Calculated properties

## Cu$_{3}$NbTe$_{3}$Se in #160
r2SCAN+rVV10 results
VB1–VB2 splitting: 0.13 eV

## sodium promethium bismuth sulfide Na$_{2}$PmBiS$_{4}$ in #10
r2SCAN results
VB1–VB2 splitting: 0.82 eV

## yttrium orthoscandate in #185
r2SCAN results
VB1–VB2 splitting: 0.08 eV

## AgAuO2 in P21/c
r2SCAN results
VB1–VB2 splitting: 0.43 eV